Calculated properties

formula & space group & case & method & CBM effective mass [m_e] \\
\hline
Rb₂GeClBr₅ & No. 107 & +2.4% biaxial strain parallel to (001), zero out-of-plane strain & MGGAC & 0.58 \\